First-principles data

| Crystal | Symmetry | Theory | Remark | Formation energy referenced to the Amm2 phases of Ga3AlSb4 and Ga3AlAs4 [meV/atom] |
|---|---|---|---|---|
| Al1 As1 Ga3 Sb3 | Pm | r²SCANh | doubtful: it includes the strain energy of another functional's geometry | 30.18 |